{"formula": "IrCl(CO)₃ + CH₃CH(CH₃)OH → Ir(CH₃CH(CH₃)O)(CO)₃ + HCl (protonolysis, gas phase)", "xc": "ωB97X-D3(BJ)", "length of the newly formed Ir–O bond in the first product [angstrom]": 1.97, "Ir–O Mayer bond order in the first product (new bond)": 0.71, "Ir Hirshfeld charge (first product) [e]": 0.04, "d(H–Cl) of the new bond in the second product [angstrom]": 1.28, "MBO of the newly formed H–Cl bond in product 2": 0.99}